Relaxed structures from a DFT study of the reaction O-H* + Si2Cl6 → O-Si(SiCl3)Cl2* + HCl (first ligand exchange; SiCl3 = trichlorosilyl) on hydroxylated MgO(111), with 13.1 bridging OH per nm²

They can include metastable forms, forms that only their symmetry keeps from distorting, and reference structures, such as a clean host or a free molecule. Many lattices were held, and may come from another functional. Learned potentials proposed many of the starting structures, and made any amorphous part.

A slab (6 Cl, 24 H, 36 Mg, 48 O and 2 Si atoms), relaxed in r2SCAN+rVV10 with the first 36 atoms held:
116
Lattice="10.2758 0 0 -5.1379 8.8991 0 0 0 27.5" pbc="T T F"
H 0.854 1.482 6
H 5.992 1.482 6
H 3.423 2.966 6
H 8.561 2.966 6
H 0.854 4.449 6
H 5.992 4.449 6
H -1.714 5.932 6
H 3.423 5.932 6
H 0.854 7.415 6
H 5.992 7.415 6
H -1.715 8.898 6
H 3.424 8.898 6
O 0.855 1.48 6.954
O 5.993 1.48 6.954
O 3.424 2.963 6.954
O 8.562 2.963 6.954
O 0.855 4.446 6.954
O 5.993 4.446 6.954
O -1.714 5.929 6.954
O 3.424 5.929 6.954
O 0.855 7.412 6.954
O 5.993 7.412 6.954
O -1.714 8.896 6.954
O 3.424 8.896 6.954
Mg 2.567 1.48 8.017
Mg 7.705 1.48 8.017
Mg -0.002 2.963 8.017
Mg 5.136 2.963 8.017
Mg 2.567 4.446 8.017
Mg 7.705 4.446 8.017
Mg -0.002 5.93 8.017
Mg 5.136 5.93 8.017
Mg -2.57 7.413 8.017
Mg 2.567 7.413 8.017
Mg -0.002 8.896 8.017
Mg 5.136 8.896 8.017
O 1.712 0.001 9.23
O 4.279 1.478 9.227
O 9.419 1.481 9.228
O 1.715 2.972 9.241
O 6.85 2.96 9.226
O -0.86 4.446 9.227
O 4.278 4.447 9.239
O 1.714 5.927 9.241
O 6.842 5.931 9.235
O -0.861 7.413 9.228
O 4.278 7.413 9.237
O 1.715 8.888 9.238
Mg 8.563 0.009 10.443
Mg 6 1.472 10.444
Mg 3.421 2.951 10.431
Mg 8.564 2.961 10.449
Mg 0.84 4.444 10.445
Mg 6.012 4.44 10.424
Mg -1.717 5.932 10.448
Mg 3.419 5.934 10.441
Mg -4.274 7.423 10.438
Mg 0.842 7.416 10.444
Mg -1.717 8.894 10.448
Mg 0.854 1.484 10.452
O 0.006 0.006 11.632
O 7.707 1.474 11.65
O 5.145 2.947 11.617
O 0 2.966 11.643
O 7.698 4.447 11.64
O -0.016 5.932 11.624
O -0.003 8.894 11.642
O 2.572 1.494 11.657
O 2.595 4.472 11.716
O 5.104 5.934 11.666
O -2.579 7.417 11.651
O 2.582 7.378 11.689
Mg 4.367 4.383 12.752
Mg 1.622 5.939 12.839
Mg 4.315 7.478 12.806
Mg 6.837 0.005 12.905
Mg 4.271 1.481 12.851
Mg 9.414 1.48 12.902
Mg 1.686 2.952 12.9
Mg 6.863 2.96 12.894
Mg -0.873 4.445 12.879
Mg -3.417 5.932 12.889
Mg -0.868 7.429 12.895
Mg -3.433 8.888 12.911
O 3.42 0.037 13.934
O 0.852 1.473 13.927
O 5.958 1.5 13.914
O 8.56 2.96 13.931
O 5.966 4.449 13.88
O 0.85 4.45 13.895
O -1.712 5.938 13.926
O 0.861 7.412 13.905
O 5.942 7.388 13.909
O 3.422 8.852 13.898
O 3.409 3.098 13.973
H 3.103 4.67 14.554
O 3.248 5.659 14.695
H 3.7 2.747 14.822
H 0.753 4.585 14.844
H 5.927 4.555 14.836
H 0.888 1.523 14.883
H 5.987 1.48 14.87
H -1.705 2.986 14.888
H -1.697 5.928 14.883
H 0.838 7.282 14.858
H 5.918 7.29 14.865
H 3.453 8.807 14.856
H -1.694 8.887 14.891
Si 3.261 5.864 16.367
Cl 5.493 5.782 16.703
Cl 0.991 5.917 16.702
Cl 4.712 2.486 17.044
Cl 3.304 7.873 16.95
Cl 1.507 2.631 17.194
Si 3.175 3.8 17.537
Cl 3.288 4.175 19.528

A slab (6 Cl, 24 H, 36 Mg, 48 O and 2 Si atoms), relaxed in r2SCAN+rVV10 with the first 36 atoms held:
116
Lattice="10.2758 0 0 -5.1379 8.8991 0 0 0 27.5" pbc="T T F"
H 0.854 1.482 6
H 5.992 1.482 6
H 3.423 2.966 6
H 8.561 2.966 6
H 0.854 4.449 6
H 5.992 4.449 6
H -1.714 5.932 6
H 3.423 5.932 6
H 0.854 7.415 6
H 5.992 7.415 6
H -1.715 8.898 6
H 3.424 8.898 6
O 0.855 1.48 6.954
O 5.993 1.48 6.954
O 3.424 2.963 6.954
O 8.562 2.963 6.954
O 0.855 4.446 6.954
O 5.993 4.446 6.954
O -1.714 5.929 6.954
O 3.424 5.929 6.954
O 0.855 7.412 6.954
O 5.993 7.412 6.954
O -1.714 8.896 6.954
O 3.424 8.896 6.954
Mg 2.567 1.48 8.017
Mg 7.705 1.48 8.017
Mg -0.002 2.963 8.017
Mg 5.136 2.963 8.017
Mg 2.567 4.446 8.017
Mg 7.705 4.446 8.017
Mg -0.002 5.93 8.017
Mg 5.136 5.93 8.017
Mg -2.57 7.413 8.017
Mg 2.567 7.413 8.017
Mg -0.002 8.896 8.017
Mg 5.136 8.896 8.017
O -0.856 1.482 9.227
O 4.28 1.478 9.228
O 1.716 2.97 9.239
O 6.849 2.961 9.226
O -0.859 4.446 9.225
O 4.281 4.449 9.24
O 1.713 5.929 9.239
O 6.839 5.93 9.239
O -0.861 7.413 9.227
O 4.28 7.411 9.238
O -3.426 8.898 9.229
O 1.714 8.889 9.236
Mg 8.56 0.014 10.429
Mg 0.86 1.488 10.448
Mg 5.992 1.476 10.448
Mg -1.713 2.966 10.446
Mg 3.426 2.95 10.444
Mg 0.844 4.44 10.44
Mg 6.001 4.435 10.44
Mg -1.716 5.928 10.446
Mg 3.425 5.927 10.444
Mg -4.273 7.42 10.434
Mg 0.841 7.417 10.437
Mg -1.713 8.896 10.45
O 0.005 0.009 11.623
O 7.709 1.475 11.638
O 0.004 2.97 11.648
O 5.141 2.95 11.628
O 7.704 4.444 11.637
O -0.016 5.929 11.623
O -2.58 7.41 11.649
O -0.001 8.888 11.648
O 2.57 1.482 11.65
O 2.59 4.477 11.69
O 5.096 5.937 11.708
O 2.587 7.386 11.679
Mg 4.316 4.36 12.829
Mg 1.629 5.928 12.796
Mg 4.302 7.516 12.785
Mg 6.841 0.004 12.888
Mg -0.859 1.497 12.881
Mg 4.273 1.464 12.9
Mg 1.708 2.951 12.912
Mg 6.859 2.953 12.881
Mg -0.854 4.441 12.898
Mg -3.404 5.915 12.872
Mg -0.855 7.412 12.901
Mg -3.426 8.889 12.876
O 0.848 1.455 13.916
O 5.989 1.48 13.921
O 3.428 2.977 13.915
O 8.562 2.961 13.931
O 5.981 4.442 13.886
O 0.895 4.469 13.9
O -1.711 5.927 13.927
O 0.895 7.393 13.89
O 5.93 7.356 13.93
O -1.735 8.878 13.938
O 3.429 8.877 13.896
H 4.708 6.173 14.588
H 8.502 0.065 14.847
H 6.06 4.452 14.846
O 3.757 5.935 14.759
H 0.929 7.281 14.845
H 3.433 0.002 14.894
H 0.801 1.444 14.873
H 6.007 1.476 14.878
H 3.459 3.029 14.873
H 8.56 2.958 14.888
H 0.902 4.589 14.854
H -1.755 5.911 14.884
H -4.153 7.507 14.861
Si 3.649 5.831 16.436
Cl 1.444 5.966 16.63
Cl 5.959 5.75 16.732
Cl 0.351 0.136 17.118
Cl 7.421 0.322 17.134
Cl 3.585 3.866 17.152
Si 3.818 7.898 17.578
Cl 3.807 7.564 19.58

A slab (6 Cl, 24 H, 36 Mg, 48 O and 2 Si atoms), relaxed in r2SCAN+rVV10 with the first 36 atoms held:
116
Lattice="10.2758 0 0 -5.1379 8.8991 0 0 0 27.5" pbc="T T F"
H 0.854 1.482 6
H 5.992 1.482 6
H 3.423 2.966 6
H 8.561 2.966 6
H 0.854 4.449 6
H 5.992 4.449 6
H -1.714 5.932 6
H 3.423 5.932 6
H 0.854 7.415 6
H 5.992 7.415 6
H -1.714 8.898 6
H 3.424 8.898 6
O 0.855 1.48 6.954
O 5.993 1.48 6.954
O 3.424 2.963 6.954
O 8.562 2.963 6.954
O 0.855 4.446 6.954
O 5.993 4.446 6.954
O -1.714 5.929 6.954
O 3.424 5.929 6.954
O 0.855 7.412 6.954
O 5.993 7.412 6.954
O -1.714 8.896 6.954
O 3.424 8.896 6.954
Mg 2.567 1.48 8.016
Mg 7.705 1.48 8.016
Mg -0.002 2.963 8.016
Mg 5.136 2.963 8.016
Mg 2.567 4.446 8.016
Mg 7.705 4.446 8.016
Mg -0.002 5.93 8.016
Mg 5.136 5.93 8.016
Mg -2.57 7.413 8.016
Mg 2.567 7.413 8.016
Mg -0.002 8.896 8.016
Mg 5.136 8.896 8.016
O 4.279 1.48 9.231
O 9.418 1.48 9.232
O 1.71 2.963 9.233
O 6.849 2.963 9.233
O -0.858 4.446 9.232
O 4.279 4.446 9.232
O 1.71 5.929 9.232
O 6.848 5.93 9.232
O -0.858 7.413 9.231
O 4.279 7.413 9.232
O -3.427 8.896 9.233
O 1.711 8.897 9.231
Mg 0.854 1.48 10.442
Mg 5.992 1.481 10.44
Mg 3.423 2.963 10.441
Mg 8.562 2.963 10.442
Mg 0.854 4.446 10.442
Mg 5.992 4.446 10.44
Mg -1.714 5.929 10.441
Mg 3.423 5.929 10.441
Mg 0.855 7.412 10.44
Mg 5.992 7.413 10.441
Mg -1.715 8.896 10.44
Mg 3.423 8.896 10.441
O 5.136 2.962 11.647
O -2.57 7.413 11.648
O 2.566 7.413 11.648
O -0.002 8.896 11.649
O 2.567 1.48 11.65
O 7.705 1.48 11.651
O -0.002 2.963 11.654
O 2.567 4.445 11.65
O 7.706 4.446 11.651
O -0.002 5.929 11.65
O 5.136 5.93 11.65
O 5.135 8.897 11.651
Mg 4.28 1.479 12.864
Mg 9.417 1.48 12.87
Mg 1.711 2.963 12.87
Mg 6.849 2.963 12.863
Mg -0.857 4.447 12.871
Mg 4.279 4.447 12.866
Mg 1.711 5.93 12.863
Mg 6.849 5.928 12.866
Mg -0.858 7.413 12.864
Mg 4.281 7.414 12.867
Mg -3.426 8.896 12.863
Mg 1.71 8.896 12.864
O 0.855 1.478 13.928
O 5.992 1.481 13.926
O 3.424 2.962 13.924
O 8.56 2.964 13.929
O 0.858 4.448 13.929
O 5.991 4.444 13.922
O -1.713 5.931 13.924
O 3.424 5.933 13.921
O -4.279 7.412 13.921
O 0.855 7.413 13.925
O -1.714 8.895 13.926
O 3.422 8.896 13.924
H 3.422 0 14.881
H 0.861 1.475 14.883
H 5.996 1.483 14.881
H 3.455 2.957 14.878
H 8.554 2.956 14.884
H 6.013 4.422 14.875
H 0.849 4.453 14.883
H 3.384 5.919 14.875
H -1.731 5.962 14.878
H -4.273 7.44 14.875
H 0.843 7.413 14.88
H 3.393 8.864 14.877
Cl 3.703 4.642 17.249
Cl 6.95 5.361 17.243
Cl 4.702 7.816 17.208
Si 5.118 5.95 17.9
Si 5.108 5.993 20.224
Cl 5.53 4.137 20.939
Cl 3.27 6.574 20.868
Cl -3.763 7.309 20.877

A slab (5 Cl, 23 H, 36 Mg, 48 O and 2 Si atoms), relaxed in r2SCAN+rVV10 with the first 36 atoms held:
114
Lattice="10.2758 0 0 -5.1379 8.8991 0 0 0 27.5" pbc="T T F"
H 0.854 1.482 6
H 5.992 1.482 6
H 3.423 2.966 6
H 8.561 2.966 6
H 0.854 4.449 6
H 5.992 4.449 6
H -1.714 5.932 6
H 3.423 5.932 6
H 0.854 7.415 6
H 5.992 7.415 6
H -1.715 8.898 6
H 3.424 8.898 6
O 0.855 1.48 6.954
O 5.993 1.48 6.954
O 3.424 2.963 6.954
O 8.562 2.963 6.954
O 0.855 4.446 6.954
O 5.993 4.446 6.954
O -1.714 5.929 6.954
O 3.424 5.929 6.954
O 0.855 7.412 6.954
O 5.993 7.412 6.954
O -1.714 8.896 6.954
O 3.424 8.896 6.954
Mg 2.567 1.48 8.017
Mg 7.705 1.48 8.017
Mg -0.002 2.963 8.017
Mg 5.136 2.963 8.017
Mg 2.567 4.446 8.017
Mg 7.705 4.446 8.017
Mg -0.002 5.93 8.017
Mg 5.136 5.93 8.017
Mg -2.57 7.413 8.017
Mg 2.567 7.413 8.017
Mg -0.002 8.896 8.017
Mg 5.136 8.896 8.017
O 4.28 1.48 9.228
O 9.418 1.479 9.228
O 1.714 2.968 9.236
O 6.848 2.963 9.228
O -0.857 4.448 9.228
O 4.278 4.449 9.239
O 1.713 5.929 9.238
O 6.843 5.931 9.235
O -0.858 7.412 9.231
O 4.278 7.411 9.239
O -3.427 8.896 9.229
O 1.714 8.89 9.237
Mg 0.854 1.479 10.439
Mg 5.993 1.48 10.44
Mg 3.427 2.96 10.442
Mg 8.561 2.962 10.436
Mg 0.853 4.447 10.443
Mg 5.994 4.445 10.444
Mg -1.716 5.93 10.439
Mg 0.854 7.412 10.445
Mg 5.992 7.416 10.445
Mg -1.715 8.897 10.44
Mg 3.426 8.898 10.445
Mg 3.422 5.93 10.451
O 2.567 1.481 11.643
O 7.704 1.481 11.64
O -0.002 2.96 11.637
O 5.136 2.962 11.639
O -2.569 4.449 11.637
O 0.003 5.928 11.644
O -2.572 7.413 11.644
O -0.001 8.898 11.643
O 5.138 8.896 11.641
O 2.576 4.463 11.686
O 5.115 5.931 11.682
O 2.574 7.393 11.686
Mg 6.845 0.01 12.874
Mg -0.857 1.484 12.865
Mg 4.28 1.479 12.866
Mg 1.71 2.954 12.862
Mg 6.856 2.965 12.862
Mg -0.862 4.449 12.85
Mg 4.294 4.425 12.865
Mg -3.416 5.934 12.881
Mg 1.687 5.926 12.884
Mg -0.855 7.415 12.859
Mg 4.287 7.431 12.868
Mg -3.426 8.895 12.869
O 8.559 0.001 13.895
O 0.854 1.481 13.923
O 5.989 1.492 13.924
O -1.704 2.971 13.921
O 3.417 2.967 13.912
O 0.857 4.446 13.921
O 5.998 4.451 13.895
O -1.702 5.932 13.911
O 0.874 7.419 13.919
O 5.983 7.41 13.921
O -1.709 8.894 13.923
O 3.409 5.913 14.191
H 0.66 4.138 14.805
H 6.011 4.404 14.849
H 8.591 0.016 14.85
H 0.859 1.462 14.878
H 5.996 1.495 14.879
H 3.479 2.892 14.863
H 8.538 2.967 14.876
H -1.664 5.92 14.866
H -4.29 7.464 14.876
H 0.685 7.486 14.853
H -1.727 8.888 14.878
Si 3.339 5.861 15.765
Cl 4.494 4.369 16.671
Cl 4.057 7.582 16.704
Cl -0.182 6.711 16.939
Cl 0.733 3.532 17.034
Si 1.449 5.467 17.137
Cl 2.08 5.712 19.061

A slab (5 Cl, 23 H, 36 Mg, 48 O and 2 Si atoms), relaxed in r2SCAN+rVV10 with the first 36 atoms held:
114
Lattice="10.2758 0 0 -5.1379 8.8991 0 0 0 27.5" pbc="T T F"
H 0.854 1.482 6
H 5.992 1.482 6
H 3.423 2.966 6
H 8.561 2.966 6
H 0.854 4.449 6
H 5.992 4.449 6
H -1.714 5.932 6
H 3.423 5.932 6
H 0.854 7.415 6
H 5.992 7.415 6
H -1.715 8.898 6
H 3.424 8.898 6
O 0.855 1.48 6.954
O 5.993 1.48 6.954
O 3.424 2.963 6.954
O 8.562 2.963 6.954
O 0.855 4.446 6.954
O 5.993 4.446 6.954
O -1.714 5.929 6.954
O 3.424 5.929 6.954
O 0.855 7.412 6.954
O 5.993 7.412 6.954
O -1.714 8.896 6.954
O 3.424 8.896 6.954
Mg 2.567 1.48 8.017
Mg 7.705 1.48 8.017
Mg -0.002 2.963 8.017
Mg 5.136 2.963 8.017
Mg 2.567 4.446 8.017
Mg 7.705 4.446 8.017
Mg -0.002 5.93 8.017
Mg 5.136 5.93 8.017
Mg -2.57 7.413 8.017
Mg 2.567 7.413 8.017
Mg -0.002 8.896 8.017
Mg 5.136 8.896 8.017
O 4.28 1.481 9.227
O 9.418 1.481 9.229
O 1.713 2.969 9.236
O 6.849 2.963 9.23
O -0.858 4.446 9.229
O 4.279 4.45 9.24
O 1.713 5.93 9.238
O 6.842 5.929 9.237
O -0.858 7.411 9.228
O 4.279 7.41 9.239
O -3.428 8.896 9.228
O 1.714 8.891 9.236
Mg 0.853 1.483 10.437
Mg 5.992 1.48 10.439
Mg 3.426 2.961 10.444
Mg 8.561 2.965 10.441
Mg 0.851 4.448 10.444
Mg 5.994 4.444 10.446
Mg -1.716 5.928 10.443
Mg 0.851 7.411 10.443
Mg 5.993 7.414 10.443
Mg -1.713 8.895 10.435
Mg 3.425 8.898 10.443
Mg 3.424 5.93 10.45
O 10.27 -0.001 11.64
O 2.564 1.479 11.635
O 7.704 1.479 11.643
O -0.001 2.965 11.647
O 5.137 2.962 11.64
O 7.704 4.446 11.646
O -0.003 5.926 11.642
O -2.572 7.411 11.637
O -0.002 8.896 11.638
O 2.578 4.466 11.681
O 5.119 5.931 11.694
O 2.58 7.396 11.68
Mg -3.428 8.897 12.839
Mg 6.845 0.001 12.866
Mg 4.279 1.471 12.864
Mg 9.415 1.486 12.869
Mg 1.707 2.955 12.87
Mg 6.846 2.96 12.862
Mg -0.858 4.447 12.876
Mg 4.288 4.425 12.872
Mg -3.419 5.928 12.882
Mg 1.69 5.929 12.867
Mg -0.865 7.412 12.864
Mg 4.289 7.436 12.872
O 0.853 1.467 13.919
O 5.991 1.478 13.92
O 3.426 2.956 13.894
O 8.555 2.966 13.926
O 0.864 4.45 13.921
O 5.975 4.445 13.92
O -1.712 5.93 13.921
O 0.849 7.409 13.891
O 5.982 7.403 13.92
O -1.729 8.89 13.916
O 3.426 8.895 13.915
O 3.432 5.943 14.19
H 3.398 2.932 14.848
H 0.825 7.443 14.845
H -4.128 7.702 14.813
H 3.418 -0.001 14.871
H 8.501 0.063 14.867
H 0.852 1.475 14.875
H 5.979 1.462 14.876
H -1.707 2.964 14.882
H 0.856 4.402 14.876
H 6.147 4.354 14.855
H -1.732 5.938 14.876
Si 3.486 5.985 15.764
Cl 2.744 4.27 16.691
Cl 2.338 7.486 16.663
Cl 6.985 5.093 16.964
Cl -4.181 8.284 17.049
Si 5.367 6.353 17.154
Cl 4.719 6.12 19.075

A slab (5 Cl, 23 H, 36 Mg, 48 O and 2 Si atoms), relaxed in r2SCAN+rVV10 with the first 36 atoms held:
114
Lattice="10.2758 0 0 -5.1379 8.8991 0 0 0 27.5" pbc="T T F"
H 0.854 1.482 6
H 5.992 1.482 6
H 3.423 2.966 6
H 8.561 2.966 6
H 0.854 4.449 6
H 5.992 4.449 6
H -1.714 5.932 6
H 3.423 5.932 6
H 0.854 7.415 6
H 5.992 7.415 6
H -1.715 8.898 6
H 3.424 8.898 6
O 0.855 1.48 6.954
O 5.993 1.48 6.954
O 3.424 2.963 6.954
O 8.562 2.963 6.954
O 0.855 4.446 6.954
O 5.993 4.446 6.954
O -1.714 5.929 6.954
O 3.424 5.929 6.954
O 0.855 7.412 6.954
O 5.993 7.412 6.954
O -1.714 8.896 6.954
O 3.424 8.896 6.954
Mg 2.567 1.48 8.017
Mg 7.705 1.48 8.017
Mg -0.002 2.963 8.017
Mg 5.136 2.963 8.017
Mg 2.567 4.446 8.017
Mg 7.705 4.446 8.017
Mg -0.002 5.93 8.017
Mg 5.136 5.93 8.017
Mg -2.57 7.413 8.017
Mg 2.567 7.413 8.017
Mg -0.002 8.896 8.017
Mg 5.136 8.896 8.017
O 4.28 1.48 9.229
O 9.419 1.479 9.228
O 1.715 2.969 9.236
O 6.847 2.962 9.228
O -0.858 4.447 9.227
O 4.279 4.449 9.237
O 1.714 5.931 9.24
O 6.842 5.93 9.235
O -0.858 7.412 9.23
O 4.277 7.411 9.239
O -3.427 8.897 9.229
O 1.714 8.89 9.237
Mg 0.858 1.48 10.437
Mg 5.991 1.478 10.442
Mg 3.427 2.961 10.444
Mg 8.56 2.964 10.434
Mg 0.852 4.448 10.443
Mg 5.992 4.443 10.443
Mg -1.715 5.93 10.439
Mg -4.282 7.416 10.443
Mg 0.851 7.413 10.446
Mg -1.713 8.896 10.441
Mg 3.424 8.896 10.443
Mg 3.423 5.93 10.45
O 2.567 1.482 11.646
O 7.704 1.478 11.637
O -0.001 2.961 11.634
O 5.133 2.961 11.641
O 7.705 4.446 11.637
O -0.003 5.929 11.641
O -2.571 7.411 11.643
O -5.136 8.894 11.639
O -0.002 8.895 11.645
O 2.579 4.465 11.681
O 5.115 5.932 11.679
O 2.577 7.399 11.695
Mg 9.418 1.481 12.837
Mg 6.843 0.003 12.883
Mg 4.279 1.481 12.875
Mg 1.705 2.956 12.869
Mg 6.851 2.957 12.863
Mg -0.866 4.441 12.862
Mg 4.289 4.428 12.867
Mg -3.422 5.928 12.866
Mg 1.688 5.926 12.873
Mg -0.86 7.409 12.863
Mg 4.295 7.433 12.871
Mg -3.422 8.897 12.87
O 0.843 1.473 13.918
O 5.99 1.484 13.918
O 8.563 2.947 13.915
O 3.42 2.973 13.921
O 0.846 4.444 13.893
O 5.991 4.44 13.891
O -1.716 5.926 13.92
O 0.861 7.397 13.922
O 5.989 7.415 13.916
O -1.709 8.892 13.927
O 3.419 8.882 13.923
O 3.429 5.945 14.189
H 8.747 0.282 14.811
H 0.84 4.408 14.847
H 6.029 4.435 14.845
H 3.421 0.003 14.882
H 0.854 1.48 14.874
H 6.012 1.469 14.873
H 3.387 2.94 14.876
H -1.707 2.96 14.87
H -1.726 5.903 14.875
H -4.199 7.394 14.868
H 0.697 7.503 14.857
Si 3.437 6.021 15.763
Cl 2.306 4.535 16.693
Cl 5.308 5.763 16.666
Cl 0.959 8.659 16.943
Cl 9.317 0.52 17.044
Si 2.841 7.848 17.146
Cl 2.937 7.17 19.068

A slab (5 Cl, 23 H, 36 Mg, 48 O and 2 Si atoms), relaxed in r2SCAN+rVV10 with the first 36 atoms held:
114
Lattice="10.2758 0 0 -5.1379 8.8991 0 0 0 27.5" pbc="T T F"
H 0.854 1.482 6
H 5.992 1.482 6
H 3.423 2.966 6
H 8.561 2.966 6
H 0.854 4.449 6
H 5.992 4.449 6
H -1.714 5.932 6
H 3.423 5.932 6
H 0.854 7.415 6
H 5.992 7.415 6
H -1.714 8.898 6
H 3.424 8.898 6
O 0.855 1.48 6.954
O 5.993 1.48 6.954
O 3.424 2.963 6.954
O 8.562 2.963 6.954
O 0.855 4.446 6.954
O 5.993 4.446 6.954
O -1.714 5.929 6.954
O 3.424 5.929 6.954
O 0.855 7.412 6.954
O 5.993 7.412 6.954
O -1.714 8.896 6.954
O 3.424 8.896 6.954
Mg 2.567 1.48 8.016
Mg 7.705 1.48 8.016
Mg -0.002 2.963 8.016
Mg 5.136 2.963 8.016
Mg 2.567 4.446 8.016
Mg 7.705 4.446 8.016
Mg -0.002 5.93 8.016
Mg 5.136 5.93 8.016
Mg -2.57 7.413 8.016
Mg 2.567 7.413 8.016
Mg -0.002 8.896 8.016
Mg 5.136 8.896 8.016
O 4.281 1.48 9.23
O 9.418 1.479 9.227
O 1.714 2.968 9.236
O 6.847 2.963 9.228
O -0.858 4.447 9.227
O 4.279 4.449 9.237
O 1.713 5.929 9.238
O 6.842 5.931 9.235
O -0.858 7.412 9.228
O 4.278 7.41 9.238
O -3.427 8.896 9.227
O 1.713 8.89 9.235
Mg 0.854 1.48 10.438
Mg 5.993 1.478 10.438
Mg 3.425 2.963 10.444
Mg 8.562 2.963 10.435
Mg 0.852 4.447 10.443
Mg 5.992 4.445 10.442
Mg -1.713 5.93 10.438
Mg 3.424 5.928 10.45
Mg -4.283 7.417 10.44
Mg 0.852 7.412 10.443
Mg -1.715 8.895 10.439
Mg 3.424 8.897 10.442
O 2.565 1.48 11.642
O 7.702 1.479 11.636
O -0.002 2.962 11.639
O 5.134 2.967 11.643
O -2.568 4.448 11.636
O -0.003 5.931 11.639
O -2.571 7.412 11.641
O -0.001 8.895 11.644
O 5.137 8.896 11.637
O 2.582 4.462 11.684
O 5.118 5.928 11.685
O 2.576 7.393 11.682
Mg 6.848 2.959 12.849
Mg 6.84 0.004 12.879
Mg 4.276 1.481 12.858
Mg 9.413 1.485 12.859
Mg 1.702 2.954 12.872
Mg -0.862 4.444 12.863
Mg 4.294 4.427 12.883
Mg -3.418 5.933 12.861
Mg 1.69 5.926 12.865
Mg -0.858 7.414 12.868
Mg 4.291 7.434 12.864
Mg -3.426 8.896 12.864
O 3.423 0.002 13.921
O 0.846 1.471 13.921
O 5.984 1.49 13.911
O 3.409 2.977 13.917
O 8.549 2.967 13.919
O 0.852 4.442 13.893
O 5.991 4.449 13.92
O -1.715 5.928 13.921
O 0.863 7.406 13.92
O 5.993 7.405 13.911
O 3.417 8.898 13.894
O 3.447 5.925 14.192
H 8.589 0.034 14.848
H 6.348 4.427 14.806
H 0.823 4.466 14.848
H 0.834 1.473 14.877
H 5.974 1.526 14.866
H 3.442 2.782 14.852
H 8.575 2.942 14.874
H -1.706 5.942 14.877
H 0.812 7.381 14.874
H -4.253 7.497 14.862
H -1.703 8.889 14.877
Si 3.523 5.894 15.765
Cl 1.672 5.664 16.7
Cl 4.246 7.638 16.669
Cl 4.506 2.417 16.953
Cl 6.832 4.773 17.039
Si 4.794 4.448 17.148
Cl 4.275 4.885 19.073

A slab (5 Cl, 23 H, 36 Mg, 48 O and 2 Si atoms), relaxed in r2SCAN+rVV10 with the first 36 atoms held:
114
Lattice="10.2758 0 0 -5.1379 8.8991 0 0 0 27.5" pbc="T T F"
H 0.854 1.482 6
H 5.992 1.482 6
H 3.423 2.966 6
H 8.561 2.966 6
H 0.854 4.449 6
H 5.992 4.449 6
H -1.714 5.932 6
H 3.423 5.932 6
H 0.854 7.415 6
H 5.992 7.415 6
H -1.715 8.898 6
H 3.424 8.898 6
O 0.855 1.48 6.954
O 5.993 1.48 6.954
O 3.424 2.963 6.954
O 8.562 2.963 6.954
O 0.855 4.446 6.954
O 5.993 4.446 6.954
O -1.714 5.929 6.954
O 3.424 5.929 6.954
O 0.855 7.412 6.954
O 5.993 7.412 6.954
O -1.714 8.896 6.954
O 3.424 8.896 6.954
Mg 2.567 1.48 8.017
Mg 7.705 1.48 8.017
Mg -0.002 2.963 8.017
Mg 5.136 2.963 8.017
Mg 2.567 4.446 8.017
Mg 7.705 4.446 8.017
Mg -0.002 5.93 8.017
Mg 5.136 5.93 8.017
Mg -2.57 7.413 8.017
Mg 2.567 7.413 8.017
Mg -0.002 8.896 8.017
Mg 5.136 8.896 8.017
O 4.281 1.48 9.227
O 9.419 1.479 9.23
O 1.713 2.969 9.235
O 6.849 2.963 9.228
O -0.858 4.447 9.228
O 4.279 4.449 9.238
O 1.714 5.931 9.238
O 6.842 5.929 9.236
O -0.857 7.412 9.227
O 4.279 7.41 9.238
O -3.429 8.896 9.228
O 1.715 8.891 9.236
Mg 0.855 1.482 10.438
Mg 5.993 1.479 10.439
Mg 3.424 2.961 10.442
Mg 8.561 2.964 10.439
Mg 0.852 4.448 10.444
Mg 5.993 4.442 10.441
Mg -1.713 5.929 10.438
Mg 0.852 7.412 10.444
Mg 5.992 7.414 10.442
Mg -1.713 8.895 10.435
Mg 3.425 8.895 10.445
Mg 3.424 5.931 10.45
O 2.565 1.48 11.634
O 7.703 1.48 11.643
O -0.001 2.964 11.643
O 5.137 2.963 11.637
O 7.704 4.446 11.642
O -0.003 5.927 11.64
O -2.568 7.411 11.636
O -0.002 8.897 11.639
O 5.134 8.891 11.643
O 2.576 4.466 11.681
O 5.118 5.931 11.686
O 2.582 7.398 11.686
Mg 1.71 0.002 12.847
Mg 6.84 0.006 12.875
Mg 4.275 1.474 12.859
Mg 9.414 1.478 12.858
Mg 1.702 2.956 12.877
Mg 6.849 2.963 12.865
Mg -0.858 4.444 12.869
Mg 4.291 4.423 12.863
Mg -3.419 5.926 12.86
Mg 1.691 5.932 12.867
Mg -0.862 7.414 12.864
Mg 4.295 7.43 12.885
O 0.847 1.472 13.907
O 5.983 1.49 13.922
O 3.416 2.96 13.891
O 8.56 2.957 13.922
O 0.863 4.453 13.922
O 5.992 4.455 13.913
O -1.716 5.931 13.921
O 0.851 7.417 13.893
O 5.992 7.412 13.923
O -1.728 8.891 13.919
O 3.41 8.883 13.922
O 3.446 5.933 14.19
H 3.448 2.926 14.845
H -3.903 7.42 14.8
H 0.824 7.394 14.848
H 3.431 0.02 14.875
H 8.593 0.18 14.856
H 0.844 1.426 14.861
H 5.969 1.485 14.877
H -1.703 2.967 14.878
H 6.023 4.359 14.864
H 0.813 4.464 14.877
H -1.703 5.913 14.876
Si 3.529 5.968 15.762
Cl 4.215 4.209 16.668
Cl 1.687 6.238 16.704
Cl 9.791 0.52 16.934
Cl -3.402 6.966 17.02
Si 4.852 7.377 17.133
Cl 4.323 6.967 19.06
